DFT results

HSE06 hybrid DFT run on wurtzite GaN (P63mc), Cd on Ga's site next to interstitial Li finished: binding energy Eb (positive if bound) for Fermi level at the valence band maximum = 0.16 eV, binding energy Eb (positive if bound) for Fermi level in the middle of the gap = 0.61 eV, binding energy Eb (positive if bound) for Fermi level at the conduction band minimum = 0.61 eV, binding energy Eb (positive if bound) for neutral defects = 3.34 eV